wurtzite CdSe (P6_3mc), Pb on the Cd site (PbCd) | r²SCAN+rVV10 | Q_Bader(Pb), q = +2: 1.04 e | Q_Bader(Pb), q = +1: 0.97 e | Q_Bader(Pb), q = 0: 0.93 e
cuprite Cu2O, Pb on the Cu site (PbCu) | r2SCAN | Q_Bader(Pb), q = +1: 0.87 e | Q_Bader(Pb), q = -1: 0.34 e